compound	symmetry	system	theory	theoretical band gap [eV]
C7H6N4Se3	P-1	-	HSE06+D3	2.53
TiMoReSe6	Cm	-	optB88-vdW	0.00
Cd4OS3	Pmn2_1	+3% uniaxial strain along [100]	LC-ωPBE	6.77
PbHg2SSe2	P3m1	-	hybrid DFT (HSE06)	0.00
AuPd5	C2/m	at 16 GPa	hybrid DFT (HSE06)	0.00
ZnI2 (zinc iodide)	-	2D slab	MS2	2.31
Y2C3N6	R-3c	-	MS-PBEl	4.41
Ti2CoRuSi2	R3m	-	DFT (r2SCAN)	0.00
TeSe2	P41212	-	HSE12	1.39
FeRh2S4	P-1	+1% uniaxial strain along [001]	hybrid DFT (HSE06)	0.00
Ta2PdNi3Al2	P3m1	on the lattice of Zr2PdNi3Al2	DFT (r2SCAN)	0.00
Mg2HfGa	P4/mmm	-	HSEsol	0.00
Cu4AgAl5	P4/mmm	-2.4% uniaxial strain along [110]	r²SCAN+SOC	0.00
Mn2Co3Ge	P6_3/mmc	-	hybrid DFT (HSE06)	0.00
ScInAl2N4	P3m1	-	PBE0	3.58
NiAgPd2In2	P3m1	+2% biaxial strain in the (11-20) plane	hybrid DFT (HSE06)	0.00
In6P4AsSb	P3m1	-	SCAN	0.00
InPSTe2	Imm2	-	SCAN	0.00
PbZrO3 (lead zirconate)	P4mm	-	WC	2.13
ZnLuAlTe4	I-4	-	revPBE0	3.29
ZrSc2Ti3Sn3	Amm2	-	DFT (r2SCAN)	0.00
Cu2Au2In3Sn	Pmm2	-	MS-PBEl	0.00
LiRuS3	R-3	-	HSE03	0.00
Ir3Fe	Cmcm	+2% biaxial strain in the (001) plane, other dimensions held	DFT-PBEsol	0.00